Calculated properties

Formula; Symmetry; Theory; Remark; Result
LaRh2As2; P4/nmm; r2SCAN; -; magnetic moment 0.00 μB/atom
CaNiAs; P-6m2, #187; r2SCAN; -; "G 42 GPa; E 108 GPa"
Mg3Ge2O5(OH)4; P31m, #157; r²SCAN+rVV10; -; calculated minimum direct band gap 3.54 eV
Mn2(CO3)(SeO3); R3; r²SCAN+U; -; "largest local moment 4.32 Bohr magnetons; volume magnetization μ_0M 0.00 T; energy change from FM to the most stable non-FM ordering -16 meV per magnetic atom"
CaY3H4; R-3m, #166; PBE; -; E_f -0.47 eV atom⁻¹
Ca2Co3O8; P-1, #2; r²SCAN+U; the magnetic order is undecided; "largest local moment 0.91 Bohr magnetons; volume magnetization μ_0M 0.08 T; energy change from FM to the most stable non-FM ordering -4.3 meV per magnetic atom"
PdTeS; Pca21; r²SCAN+rVV10; -; "calculated monolayer E_g,dir − E_g 0.00 eV; monolayer ionization potential 5.58 eV; work function difference ΔΦ between the two faces of a free-standing layer 0.77 eV; calculated band gap shift of the free-standing single layer relative to the bulk 1.24 eV; net magnetic moment per unit area of a freestanding monolayer 0 μB per nm²"
LiMgB; P6_3/mmc, #194; r2SCAN; -; volume per atom 14.8 Å^3/atom